First-principles data

compound; space group; system; theory; result
orthorhombic MgZr3PdPt2In2(011) slab; No. 38; In-terminated, with Pt beneath and, on the other side, ZrPdIn-terminated, with Mg beneath; r2SCAN; "average surface formation energy 1.58 J/m^2; mean direction-averaged surface stress (tensile positive) 2.1 N/m"
monoclinic HfO2; P21/c; Sc on Hf's site next to W on Hf's site; HSE06; "E_b (Sc_Hf^{0} + W_Hf^{+2} → (Sc_Hf–W_Hf)^{+2}, energy released on pairing) 0.17 eV; E_b (Sc_Hf^{-1} + W_Hf^{+2} → (Sc_Hf–W_Hf)^{+1}, energy released on pairing) 0.57 eV; E_b (Sc_Hf^{-1} + W_Hf^{+1} → (Sc_Hf–W_Hf)^{0}, energy released on pairing) 0.32 eV; E_b (Sc_Hf^{-1} + W_Hf^{0} → (Sc_Hf–W_Hf)^{-1}, energy released on pairing) 0.07 eV; E_b (Sc_Hf^{-1} + W_Hf^{-1} → (Sc_Hf–W_Hf)^{-2}, energy released on pairing) -0.13 eV"
Al11O15N; P1; Mg on Al's site, site 1a at 0.53 0.0 0.48; HSE06; "ε(0/-1) − E_v 1.63 eV; E_c − ε(0/-1) 4.32 eV"
h-BN; -; V_N-Be_B pair; r2SCAN; "E_b (Be_B^{-1} + V_N^{+1} → (Be_B–V_N)^{0}, energy released on pairing) 2.89 eV; E_b (Be_B^{-1} + V_N^{0} → (Be_B–V_N)^{-1}, energy released on pairing) 1.80 eV; E_b (Be_B^{-1} + V_N^{-1} → (Be_B–V_N)^{-2}, energy released on pairing) 0.59 eV"